Calculated properties

CsKAgSb (Ama2), neutral K vacancy, cell size N_atoms = 32 by HSE06 (remark: doubtful) -> net spin magnetic moment per cell 1 μ_B
antifluorite Mg₂C, Mg-site W, 1/32 substitution by r2SCAN+D3(BJ) (remark: doubtful: the moment doesn't fit the electron count, so bands are partly filled on this k-mesh) -> net spin magnetic moment per cell 2.9 μ_B, max. atomic spin moment ms 0.939 μ_B
Ca₂MgRuO₆ (C2/m), neutral Ru vacancy, cell size N_atoms = 40 by HSE06 -> net spin magnetic moment per cell 0.000 μ_B, max. atomic spin moment ms 0.967 μ_B
MgZn6O7 (I-4m2), Fe substituting for Zn (site 3 of 3), 8.33% Fe by r2SCAN (remark: doubtful: the moment doesn't fit the electron count, so bands are partly filled on this k-mesh) -> net spin magnetic moment per cell 4.171 μ_B, max. atomic spin moment ms 3.483 μ_B
MnGa₂S₃Te (P1), neutral Ga on the Te site, cell size N_atoms = 35 by r2SCAN -> net spin magnetic moment per cell 24 μ_B, max. atomic spin moment ms 4.371 μ_B
Sc2BiSbTe6 (Cm), neutral Sc interstitial, 30-atom cell by r2SCAN+D3(BJ) (remark: doubtful: the moment doesn't fit the electron count, so bands are partly filled on this k-mesh) -> net spin magnetic moment per cell 2.554 μ_B, max. atomic spin moment ms 0.313 μ_B
Ir, substitutional Er atom, 1/27 substitution by PBEsol (remark: doubtful) -> net spin magnetic moment per cell 3.006 μ_B
NaCrSe₂ (R3m), Se-site As (site 2 of 2), 1/14 substitution by r2SCAN -> net spin magnetic moment per cell 20 μ_B, max. atomic spin moment ms 3.071 μ_B
ZnS (P3m1), Zn-site Na (site 2 of 8), 1/24 substitution by PBEsol (remark: doubtful) -> net spin magnetic moment per cell 0.100 μ_B, max. atomic spin moment ms 0.018 μ_B
SrHfO₃ (Cmcm), Sr-site Na (4-fold site), doped with 25% sodium by r2SCAN+rVV10 -> net spin magnetic moment per cell 1 μ_B, max. atomic spin moment ms 0.138 μ_B
MgZnO2 (Pmm2), neutral Zn vacancy (site 1 of 3), 32-atom cell by vdW-DF-cx -> net spin magnetic moment per cell 2 μ_B, max. atomic spin moment ms 0.417 μ_B
rock-salt SnSe (Fm-3m), Nb substituting for Sn, 1 in 16 by MS1 -> net spin magnetic moment per cell 3 μ_B, max. atomic spin moment ms 1.925 μ_B
InGaZnO₄ (R3m), In-site Li, 1/4 substitution by r2SCAN+D4 -> net spin magnetic moment per cell 2 μ_B, max. atomic spin moment ms 0.542 μ_B
Li2BaSiTe4 (I-42m), neutral Li-on-Si antisite, 32-atom cell by TM (remark: doubtful: the moment doesn't fit the electron count, so bands are partly filled on this k-mesh) -> net spin magnetic moment per cell 1.891 μ_B, max. atomic spin moment ms 0.163 μ_B
La2Zr2O7 (Fd-3m), Ca substituting for Zr, 1 in 8 by OFR2 -> net spin magnetic moment per cell 1.999 μ_B, max. atomic spin moment ms 0.192 μ_B
Sc₇CoBr₁₂ (R3̄), Br-site Se (site 1 of 2), doped with 8.33% selenium by r2SCAN -> net spin magnetic moment per cell 1 μ_B, max. atomic spin moment ms 0.269 μ_B
SnPtO₄ (I4₁md), Pt-site Fe, doped with 25% iron by LDA+U (remark: doubtful: the moment doesn't fit the electron count, so bands are partly filled on this k-mesh) -> net spin magnetic moment per cell 4.753 μ_B, max. atomic spin moment ms 4.146 μ_B
CaCoC₂O₆ (R3̄), neutral Ca on the Co site, cell size N_atoms = 40 by MVS -> net spin magnetic moment per cell 8.996 μ_B, max. atomic spin moment ms 2.749 μ_B
corundum-type In₂S₃, In-site Cu, 1/12 substitution by vdW-DF2 -> net spin magnetic moment per cell 1.999 μ_B, max. atomic spin moment ms 0.477 μ_B
Na₂YTlBr₆ (R3), Tl-site Pb, 1/4 substitution by r2SCAN -> net spin magnetic moment per cell 1 μ_B, max. atomic spin moment ms 0.413 μ_B
Cu₂ZnSnS₄ (I4̄2m), Sn-site Mn, 1/4 substitution by PBEsol -> net spin magnetic moment per cell 3 μ_B, max. atomic spin moment ms 3.176 μ_B
CsScS₂ (R3̄m), Sc-site Pb, 1/7 substitution by PBEsol (remark: doubtful: the moment doesn't fit the electron count, so bands are partly filled on this k-mesh) -> net spin magnetic moment per cell 0.877 μ_B, max. atomic spin moment ms 0.124 μ_B
AsP₃ (R3), neutral P vacancy, cell size N_atoms = 36 by LDA -> net spin magnetic moment per cell 0.991 μ_B, max. atomic spin moment ms 0.190 μ_B
Mg2SiO4 (Fd-3m), Ir substituting for Si, 1 in 4 by r2SCAN+rVV10 -> net spin magnetic moment per cell 1 μ_B, max. atomic spin moment ms 0.505 μ_B
BaMg₂As₂O₈ (R3̄), neutral Ba vacancy, cell size N_atoms = 52 by r2SCAN+D3(BJ)-ATM -> net spin magnetic moment per cell 2 μ_B, max. atomic spin moment ms 0.204 μ_B
ε-FeSi, Si-site Ir, doped with 12.5% iridium by r2SCAN+rVV10 (remark: doubtful: the moment doesn't fit the electron count, so bands are partly filled on this k-mesh) -> net spin magnetic moment per cell 13.38 μ_B, max. atomic spin moment ms 2.334 μ_B
CrMo₂CN₂ (P6̄m2), N-site P, 1/8 substitution by HISS -> net spin magnetic moment per cell 8.859 μ_B, max. atomic spin moment ms 2.578 μ_B
GaPSSe₃ (P1), neutral P vacancy, cell size N_atoms = 36 by r2SCAN+D4 -> net spin magnetic moment per cell 1 μ_B, max. atomic spin moment ms 0.236 μ_B
Cs₂Li₂HfSe₄ (C222), Cs-site Sr, 1/8 substitution by N12 (remark: doubtful) -> net spin magnetic moment per cell 0.008 μ_B, max. atomic spin moment ms 0.001 μ_B
sillimanite (Al₂SiO₅), Si-site Fe, 1/4 substitution by r2SCAN -> net spin magnetic moment per cell 4 μ_B, max. atomic spin moment ms 2.971 μ_B
Y3O4Cl (Cmcm), neutral Cl vacancy, 32-atom cell by r2SCAN+rVV10 -> net spin magnetic moment per cell 1 μ_B, max. atomic spin moment ms 0.018 μ_B
Mg₂C₃ (C2/m), Mg-site W, 1/16 substitution by BEEF-vdW (remark: doubtful: the cell isn't fully relaxed) -> net spin magnetic moment per cell 1.243 μ_B, max. atomic spin moment ms 0.803 μ_B